First-principles data

## fluorinated wurtzite ZnO(0001), with 5.6 bridging F per nm², C atom (in C2H3O2; bonded to 3 H and C) of reacted acetic acid (split into C2H3O2 (on Zn) and H (on F)), adsorbed at a surface density of 0.92 × 10¹⁴ per cm²
HSE06 ΔSCF on r²SCAN+rVV10 geometries results
remark: not checked against measurements; the slab has an unscreened polarization field; other products may be lower
chemical shift ΔE_b of the carbon 1s binding energy relative to carbon bonded to 3 hydrogen atoms and to carbon in AcOH vapour: -0.96 eV

## Si-O bond-breaking step in the wet etch of SiF3-OTi(OH)3 (cluster model of Ti silicate) by aqueous F⁻, associative pathway, 3 additional explicit waters, etchant concentration 1 mol/L
ωB97M-V/SMD//B3LYP-D4 results
remark: this method missed its lab check; includes the metal's uptake of water; the metal may hold too few waters; forms with a further bridge, which can be much lower, were left out
Gibbs energy change ΔG for forming the prereaction complex from the separated reactants at 25 °C: 3.1 kJ mol⁻¹
free energy of the Si–F bond-forming transition state TS1 relative to the isolated reactants at 25 °C: 12.0 kJ mol⁻¹
G_rel of the 1st intermediate (adduct, T = 25 °C, referenced to separated reactants): -22.6 kJ mol⁻¹
relative free energy of TS2 at 25 °C (Si-O bond formation, separated reactants taken as zero): -0.6 kJ mol⁻¹
free energy of intermediate 2 (an adduct) with respect to the isolated reactants at 25 °C: -18.6 kJ mol⁻¹
TS3 free energy referenced to the free reactants (H transfer, 25 °C): -12.3 kJ mol⁻¹

## interstitial O near the interface of amorphous HfO2 on amorphous InGaZnO4, 0.7 Å into the amorphous InGaZnO4 from interface 1, bonded to 1 In + 1 O at charge +1, bonded to 1 Ga + 1 In + 1 Zn at charge -2
r2SCAN results
remark: one site in one model; the glass itself may hold the carrier; includes a wider rearrangement of the stack; the defect moves or rebonds away from this site; not converged with the cell's size; its depth differs with its charge; the same calculation in HSE06 missed its lab check
thermodynamic transition level ε(0/-2) relative to the valence band maximum of amorphous InGaZnO4: 1.50 eV

## tetragonal STO, Au at the Ti position (Au_Ti), M_tot = 0 μ_B at q = +1, M_tot = 1 μ_B at q = 0
DD-r²SCAN results
remark: one charge is never the lowest (negative U); depends on the cell's size; may include a distortion of the host itself; such values missed their lab check
Franck–Condon relaxation energy in charge state +1 after a vertical transition from charge state 0: 1.35 eV
Huang–Rhys factor on the q = +1 potential energy surface, starting from the q = 0 structure: 34
ħω_eff, charge state q = +1, along the +1/0 configuration coordinate: 33 meV
Franck–Condon relaxation energy in charge state 0 after a vertical transition from charge state +1: 1.38 eV
Huang–Rhys factor on the q = 0 potential energy surface, starting from the q = +1 structure: 35
ħω_eff, charge state q = 0, along the +1/0 configuration coordinate: 33 meV

## B-doped silica glass with B/Si = 4/15 (simulated as Si30B8O72), one N2 molecule, at one cell's bottleneck, in a ring of 9 Si, 1 B and 10 O atoms, centred 1.98 Å from the nearest atom of the undisturbed glass, closest contact N to B 2.50 Å
r²SCAN on r²SCAN+rVV10 geometries results
remark: not checked against measurements; the glass is a bond-switching model
E_a for permeation (highest transition state on the easiest route through the glass vs. the free gas): 0.94 eV
diffusion barrier (highest point on the lowest-barrier path through the glass, relative to the lowest-energy site): 1.04 eV

## protolytic cleavage of a ligand from RhCl(PF3)2 by HN(CH3)2 yielding Rh(N(CH3)2)(PF3)2 and HCl in the gas phase
ωB97X-D3(BJ) results
reacting Rh-Cl bond length in reactant 1: 2.26 Å
MBO(Rh–Cl) for the reacting bond in the first reactant: 0.86
q_Hirshfeld(Rh) in the first reactant: 0.13 e
H–N interatomic distance for the bond undergoing reaction in the second reactant: 1.01 Å
H–N Mayer bond order in the second reactant (reacting bond): 0.98

## amorphous phase of In-Ga-Zn-O with 5:1:6 cation stoichiometry, O atom (bonded to 3 In and 1 Zn; 2.77 Å from the defect) at interstitial H (charge -1; as H on metal; nearest metals Zn at 1.6 Å, In at 2.0 Å, Zn at 2.4 Å, Zn at 2.6 Å and Zn at 3.2 Å)
LAK on r²SCAN geometries results
remark: such values missed their lab check; a learned potential made the glass; usually not the lowest form at this charge; includes a lasting rearrangement of the glass
electric quadrupole coupling constant C_Q of the O-17 nucleus: 2.73 MHz

## Ti2CN (space group I41/amd), interstitial Zn, an ordered alloy
r2SCAN results
QTAIM atomic charge q(Zn): 0.66 e
magnetic moment on the Zn atom: 0 μB
defect relaxation volume: 19.3 Å³
minimum Zn-N distance: 1.92 Å
minimum Zn-C distance: 1.94 Å
minimum Zn-Ti distance: 2.22 Å

## InP (space group F-43m), recoiling P atom, bonded to 4 In, 144-atom cell at 0 K, kicked about 3° off [100], 52° from pointing at a bonded neighbour, on a line that passes 1.9 Å from the In atom 4.5 Å ahead, one trajectory after a recoil of 10.9 eV
PBEsol on r²SCAN geometries results
remark: not checked against measurements
highest potential energy of any trajectory frame, referenced to the ideal crystal: 8.23 eV

## cubic gallium antimonide, missing Ga atom (V_Ga), M_tot = 1 μ_B at q = -2, M_tot = 0 μ_B at q = -3
DD-r²SCAN results
remark: depends on the cell's size; such values missed their lab check
Franck–Condon relaxation energy in charge state -2 after a vertical transition from charge state -3: 0.05 eV
Huang–Rhys factor on the q = -2 potential energy surface, starting from the q = -3 structure: 5.4
ħω_eff, charge state q = -2, along the -2/-3 configuration coordinate: 9 meV
Franck–Condon relaxation energy in charge state -3 after a vertical transition from charge state -2: 0.07 eV
Huang–Rhys factor on the q = -3 potential energy surface, starting from the q = -2 structure: 6.6
ħω_eff, charge state q = -3, along the -2/-3 configuration coordinate: 10 meV

## (101) surface of α-cristobalite SiO2 with 4.9 Q³ silanols/nm², band of the Si-O stretch of O bonded to Hf and Si (mixed with the Hf-O stretch of O bonded to Hf and Si; one mode per cell) at the reacting site after the step O-H* + HfI4 → O-HfI3* + HI, 1.6 nm² surface cell
PBEsol results
remark: not checked against measurements; the product may have lower forms
I_IR per cell (E ⊥ surface): 430 km/mol

## an extra Hf atom in amorphous Ti35Al15N50, relaxed from the largest voids, mean over sites
RPBE on r²SCAN geometries results
remark: the same calculation in r2SCAN missed its lab check; a learned potential made the glass; other atoms move most in some hops; single hops understate the barrier to diffusion
lowest hopping barrier (single jump): 1.95 eV